Simulation summary

Within ωB97X-D3(BJ), the TS for gas-phase protolytic ligand exchange between MoF5 and (CH3)2NNH2 forming Mo(CH3N(CH3)NH)F4 with release of HF (along the doublet reaction coordinate) is found to have a magnitude of the imaginary wavenumber of 572 1/cm, a Hirshfeld charge of the first reactant fragment of -0.37 e and a net unpaired spin population on the atoms from the first reactant of 0.99. Within ωB97M-V//r2SCAN+rVV10, the ligand transfer F* + Ga(CH3)3 → CH3* + GaF(CH3)2, which hands CH3 to a top In atom (originally bonded to 6 F) on InF3 surface with (01-12) orientation (A = 1.17 nm² per surface cell) (remark: not checked against measurements) is found to have an energy of reaction between the separated reactants and the separated products of 0.28 eV, a ΔE_rxn (separated reactants → adsorbed products, before desorption) of -1.23 eV and an energy change on desorption of the gaseous product of 1.50 eV. An iron atom occupying an yttrium lattice site (Fe_Y) in cubic yttrium(III) oxide (charge -2, spin 3/2, on the Y site with 6 O at a mean 2.28 Å, about C1 symmetry, nucleus: Y with 6 O at 2.25 to 2.36 Å, 3.2 Å from the atom with the most spin, mean of 2 alike) was studied in r2SCAN on HSE06 geometries, where its atomic spin population (Voronoi partitioning) equals -0.056 electrons. The removal of one surface atom as Mo(g) on initially bare Mo(211), after adsorbing 12.4 S per nm² (0.97 nm² cell) was studied in r2SCAN+rVV10 (remark: not checked against measurements; a rebuilt layer, which a real surface needn't reach; an upper bound; r2SCAN+rVV10's magnetism here may be an artefact), where its ΔE_rem (minimum over sites found, any ligands supplied by the surface) equals 6.25 eV. An O atom (bonded to 3 In and 1 Ga; 2.99 Å from the defect) at interstitial H (charge -1; as H on metal; nearest metals In at 1.8 Å, In at 1.9 Å, Ga at 2.9 Å, Ga at 3.0 Å and Ga at 3.1 Å) in amorphous multicomponent oxide with In, Ga and Zn cations in a mole ratio of 3:2:1 was studied in r2SCAN (remark: not checked against measurements; a learned potential made the glass; usually not the lowest form at this charge; includes a lasting rearrangement of the glass; without the cell's charged background, about 0.2 eV higher per unit of positive charge; with the core hole its sign may differ), where its initial-state O 1s core-level shift (CLS) from the mean O binding energy in the defect-free film equals 0.11 eV and its initial-state ΔBE(O 1s) vs. the same atom without the defect equals -0.03 eV. a near-interface V_O–F defect in the m-HfO2(001)/a-SiO2 stack (6.2 Å into the a-SiO2 from interface 1) was studied in r2SCAN (remark: one site in one model; a metastable level in HSE06; the same calculation in HSE06 missed its lab check), where its Et − EV (+1/0, m-HfO2) equals 3.80 eV and its Et − EV (0/-1, m-HfO2) equals 3.63 eV. A surface Zn atom (bonded to 3 F and O, and to O of the adsorbate; 1.2 Å below the adsorbate-free surface's top heavy atom) beside intact adsorbed HCOOH on fluorinated wurtzite ZnO(10-10) (F coverage 11.9 nm⁻²) (0.75 nm⁻² coverage) was studied in HSE06 ΔSCF on r2SCAN+rVV10 geometries (remark: its lab check passed, but had no case like this; the surface is metastable, as it has a lower form; its calibration, in a metal, may not carry over; at best metastable, as a reacted form is lower), where its EB(Zn 2p3/2) (adsorbate-free surface E_vac = 0, calibrated to one experimental line) equals 1028.61 eV. The etch step (*Ge)(*GeH)2GeH + H2(g) → (*GeH)2GeH2 + *GeH (H2 breaking the Ge-Ge back bond) on Ge(110), with one H on each top Ge atom (1.36 nm² cell) was studied in HSE06-D3(BJ)//r2SCAN+rVV10 (remark: r2SCAN+rVV10 missed its lab check on barriers), where its activation energy from the adsorbed state equals 2.55 eV, its E(TS) − E(separated reactants) equals 2.50 eV and its reverse barrier equals 1.87 eV. a single Mo adatom at a B step (with a triangular microfacet) of Mg(0001) was studied in transition-state theory on PBEsol with r2SCAN+rVV10's prefactor (remark: the same calculation in r2SCAN+rVV10 missed its lab check on barriers; the adatom is metastable, as it's lower once it enters or rearranges the surface; functionals disagree on its spin), where its per-path rate constant for interlayer hopping down the step at 25 °C equals 1900 s⁻¹, its per-path rate constant for interlayer hopping down the step at 100 °C equals 120000 s⁻¹, its per-path rate constant for interlayer hopping down the step at 250 °C equals 1.4e+07 s⁻¹ and its per-path rate constant for interlayer hopping down the step at 400 °C equals 1.9e+08 s⁻¹. Within G0W0@ωB97X-D3(BJ)//ωB97X-D3(BJ), gaseous Ru(NH2)2 (name: diamidoruthenium) (remark: not checked against measurements; a ground state's spin is unsure) is found to have an IE of occupied level 1, numbered from the top with degenerate levels merged of 7.3 eV, an IE of occupied level 2, numbered from the top with degenerate levels merged of 7.5 eV, an IE of occupied level 3, numbered from the top with degenerate levels merged of 7.7 eV, an IE of occupied level 4, numbered from the top with degenerate levels merged of 8.3 eV, an IE of occupied level 5, numbered from the top with degenerate levels merged of 8.4 eV and an IE of occupied level 6, numbered from the top with degenerate levels merged of 8.6 eV. cobalt monosilicide (P2_13, no. 198) (B20 structure, (001)[010] shear, other stresses relaxed) was studied in r2SCAN, where its stored elastic energy under 1.4% shear deformation equals 0.8 meV/atom, its stored elastic energy under 3.5% shear deformation equals 5.3 meV/atom, its stored elastic energy under 7% shear deformation equals 21.3 meV/atom, its stored elastic energy under 10.5% shear deformation equals 46.7 meV/atom, its stored elastic energy under 14% shear deformation equals 79.9 meV/atom and its stored elastic energy under 15.8% shear deformation equals 98.6 meV/atom. CH3CH(CH3)OH adsorbed on Ir(111) precovered with 2.5 Me-amd per nm² (1.61 nm² cell, Me-amd: N,N'-dimethylacetamidinate) was studied in r2SCAN+rVV10//rev-vdW-DF2 (remark: the same calculation in rev-vdW-DF2 missed its lab check on clean surfaces; the clean surface's cell may differ in width; it binds differently on the clean surface), where its ΔΔE_ads vs. clean surface (positive = weaker binding) equals 0.22 eV. An O atom (bonded to 3 In and 1 Ga at 1.91 to 2.52 Å) in indium gallium oxide (amorphous, 3 In per 1 Ga) (pristine structure from quench run 8) was studied in r2SCAN with semicore states (remark: such values missed their lab check; a learned potential made the glass), where its NQCC C_Q for ¹⁷O equals -1.93 MHz. Within rev-vdW-DF2//r2SCAN+rVV10, the etch step F2(g) → 2 F (near the surface, with no covalent bond to it), with none of the surface's bonds parted, where those two aren't free atoms, but lie 2.0 Å apart as the molecule's anion (the first reaction of F2 near the C-C back bond of (*C)2(*CH)CH) on mono-H diamond(100)-(2×1), one H per dimer atom (A = 1.01 nm² per surface cell) (remark: not checked against measurements; the gas has taken charge in one state, which semilocal DFT tends to put too low) is found to have an E(product) − E(separated reactants) of -0.57 eV. the encounter complex in the gas-phase protolytic reaction of Ga(C2H5)3 with CH3SH yielding Ga(C2H5)2(CH3S) and C2H6 (singlet state) was studied in r2SCAN-D4//ωB97X-D3(BJ) (remark: not checked against measurements), where its enthalpy relative to the separated reactants at 298 K equals -49.1 kJ mol⁻¹. A carbon atom occupying a lanthanum lattice site (C_La) in hexagonal lanthanum(III) oxide (spin-polarized, total moment 1 μB at charge state 0 and 0 μB at charge state -1, not the lowest-energy structure but a metastable one at charge state 0) was studied in DD-r2SCAN (remark: it has rearranged away from the named sites; one charge is never the lowest (negative U)), where its trap level Et − Ev (0/−) equals 3.14 eV and its trap depth Ec − Et (0/−) equals 2.89 eV.